We ran DFT (PBEsol) on Sb substituting for Se (3-fold site) in LaCuSe2 in P21/c (1 in 16) and found that its calculated largest eigenvalue gap in the neighborhood of the Fermi level is 0.593 eV and its calculated HOMO-LUMO gap is 0.000 eV.
We ran r2SCAN+D3(BJ) on Sb at the Se position (Sb(Se)) (site 4 of 4) in BeZn3Se4 in R3m (1 in 16) (remark: doubtful: the moment doesn't fit the electron count, so bands are partly filled on this k-mesh) and found that its cell spin magnetic moment is 0.778 μ_B and its maximum atom-resolved spin moment is 0.158 μ_B.
We ran HSE06 hybrid DFT on a neutral Ag vacancy in MoPt2Ag in P4/mmm (32-atom cell) and found that its DOS near EF (about ±0.4 eV) is 0.496 states/eV per atom.
We ran DFT (PBEsol) on a neutral V-on-Pt antisite (12-fold site) in V2FePt6 in P-62m (27-atom cell, from the pure elements) (remark: not the ground state; doubtful) and found that its formation energy E_f is -0.2 eV.
We ran DFT-LDA on the (10-11) surface of Li2BaCd2Ge2 in R-3m (11.7 Å film) and found that its electron work function is 3.7 eV.
We ran r2SCAN+D3(BJ)-ATM+SOC on LaYOs4 in F-43m and found that its DOS near EF (about ±0.4 eV) is 0.974 states/eV per atom.
We ran PET-OMat-S (machine-learned potential) on a neutral missing Co atom (V(Co)) in Y2Co2Ga in P4/mbm (30-atom cell, from the pure elements) (remark: doubtful: it relaxed to a cell whose proportions differ from the given one's by over 8%) and found that its formation energy E_f is 0.2 eV.
We ran r2SCAN meta-GGA on the (100) surface of ZrInAl2 in I-4m2 (8.0 Å film) and found that its ⟨dNN⟩ is 2.798 angstrom, its slab thickness between the outermost nuclei is 6.333 angstrom and its shortest nearest-neighbor distance is 2.632 angstrom.
We ran r2SCAN+D3(BJ) on a neutral missing vanadium atom (Va(V)) (site 1 of 2) in V4Mo3 in R-3m (28-atom cell) and found that its DOS near EF (about ±0.4 eV) is 0.904 states/eV per atom.
We ran HSE12s on BaW4O12 in Im-3m and found that its DOS near EF (about ±0.4 eV) is 0.147 states/eV per atom.
We ran MS1 on Pb at the Al position (Pb(Al)) in HfFePdAl in I-4m2 (1 in 8) and found that its DOS near EF (about ±0.4 eV) is 0.424 states/eV per atom, its cell spin magnetic moment is 0.000 μ_B and its maximum atom-resolved spin moment is 1.622 μ_B.
When W at the Ti position (W(Ti)) (8-fold site) in Ti5Ge3 in P6_3/mcm (1 in 20) is calculated with HSEsol, the DOS near EF (about ±0.4 eV) is 0.431 states/eV per atom.